Calculated properties

At the r2SCAN+rVV10 level, MnNi6As (space group Fm-3m) shows a largest atomic moment of 3.54 μB, a magnetisation of 0.90 T, a size of the spin polarisation at Fermi level of 25 % and a lead of parallel spins over the best other order of 33 meV per magnetic atom. At the r2SCAN+rVV10 level, Ba4SrO5 (space group I4/m) shows a density of 5.90 g/cm³, an energy above competing phases of 15 meV/atom and a cohesive energy of 5.37 eV/atom. At the DFT-HSE06 level, CdAl4As4S (space group P1) shows a calculated least direct gap of 2.54 eV. At the DFT-HSE06 level, kotoite-type cobalt orthoborate shows a formation energy of -2.0 eV/atom. At the HSEsol level, barium nickelate (BaNiO3) (space group P63cm) shows a magnetic moment of 0.0 μB/atom. At the DFT-r2SCAN level, Sc3GeTe2 (space group Fddd) shows a volume of 24 Å³/atom. At the r2SCAN+U level, the (010) surface of BiNiO3 (space group P-1) (remark: may be polar) shows a surface energy of 0.9 J/m2. At the DFT-r2SCAN level, ScAl3N4 (space group Amm2) shows a lattice thermal conductivity in its best direction at 300 K by the Boltzmann equation in r2SCAN of 117.52 W/(m K).